Calculated properties

r²SCAN gives BePtS₂ (P-4m2, tetragonal) a mean atomic volume of 16.6 Å³/atom.

r²SCAN predicts that AgUS3 (R3c) has a mean atomic volume of 23.2 Å³/atom.

r²SCAN gives AlIr₃Y₂ (R-3m, rhombohedral) a mean atomic volume of 17.8 Å³/atom.

r²SCAN+rVV10 gives Ga₃Mo₄SSe₁₀ (P321, trigonal) a mean atomic volume of 22.4 Å³/atom.